formula	system	theory	remark	initial-state ΔBE(O 1s) vs. the O mean in the defect-free film [eV]	O 1s BE shift (initial state only, same atom, defective minus pristine) [eV]
a-In–Ga–Zn–O with cation ratio In:Ga:Zn = 1:1:4	O atom (bonded to 2 Ga and 1 Zn; 3.15 Å from the defect) at interstitial H (charge -1; as a hydroxyl; nearest metals Zn at 2.3 Å, Zn at 2.7 Å, Zn at 2.7 Å, Ga at 2.8 Å and In at 2.8 Å)	r2SCAN	not checked against measurements; a learned potential made the glass; metals trap two of the electrons, and in HSE06 such forms are almost never as stable as charge +1; includes a lasting rearrangement of the glass; without the cell's charged background, about 0.2 eV higher per unit of positive charge; with the core hole its sign may differ	0.37	0.02
amorphous ternary oxide containing indium and gallium in a mole ratio of 2 to 1	O atom (bonded to 2 In and 1 Ga; 3.19 Å from the defect) at an O vacancy with one H 2.6 Å away (charge -1; as H on metal; the missing O was bonded to 2 In and 1 Ga; the metals nearest to the vacant site are In at 1.4 Å, In at 1.9 Å, Ga at 2.2 Å, In at 3.4 Å and In at 3.4 Å)	r2SCAN	not checked against measurements; a learned potential made the glass; metals trap two of the electrons, and in HSE06 such forms are almost never as stable as charge +1; without the cell's charged background, about 0.2 eV higher per unit of positive charge; with the core hole its sign may differ	0.29	-0.03